First-principles data

r²SCAN predicts that Zr3TaC4 [Cmmm] has a bulk modulus of 257 GPa.
GGA-PBEsol gives MgCu4As2 [P42/mnm] a bulk modulus of 106 GPa.
r²SCAN predicts that HfTaN [P4/nmm] has a bulk modulus of 236 GPa.
r²SCAN gives ScTeS [P-1] a bulk modulus of 19 GPa.
r²SCAN gives CrMnSi4 [C222] a bulk modulus of 203 GPa.
r²SCAN gives TlPb6BiNiSi6O21 [R32] a bulk modulus of 48 GPa.
r2SCAN+U gives Fe5O6 [P-1] a bulk modulus of 135 GPa.
r²SCAN gives CuAlSi2As4 [I-42m] a bulk modulus of 81 GPa.
r²SCAN gives La2SnS5 [Pbam] a bulk modulus of 78 GPa.
r²SCAN gives TiAl7 [P4/nmm] a bulk modulus of 103 GPa.
r²SCAN gives Hf3SnO8 [P2] a bulk modulus of 191 GPa.
r²SCAN gives Be2ScSbO6 [R-3] a bulk modulus of 196 GPa.
r²SCAN predicts that VMo3O11F [Pc] has a bulk modulus of 37 GPa.
r²SCAN predicts that BePtS2 [P-4m2] has a bulk modulus of 116 GPa.
r2SCAN+rVV10 predicts that K2LaSbS4 [C2] (no spin) has a bulk modulus of 38 GPa.
r²SCAN gives PrFeOS2 [Pbcm] a bulk modulus of 85 GPa.
DFT-LDA predicts that AgRh2Ir3Sb4Te2Se6 [P-3] has a bulk modulus of 132 GPa.
GGA-PBEsol predicts that BeAl2Se4 [Fd-3m] has a bulk modulus of 78 GPa.
r2SCAN+U gives TiNb2O3 [P4/mmm] a bulk modulus of 249 GPa.
r²SCAN gives Cu3InTe2I2 [P-4m2] a bulk modulus of 45 GPa.
r2SCAN+rVV10 predicts that CsIn5(TeO3)4Br8 [P1] has a bulk modulus of 26 GPa.
r²SCAN gives V3P5 [Cm] a bulk modulus of 161 GPa.
r²SCAN predicts that Ti2SiC [P63/mmc] has a bulk modulus of 174 GPa.
r²SCAN gives magnesium metaborate [R-3] a bulk modulus of 201 GPa.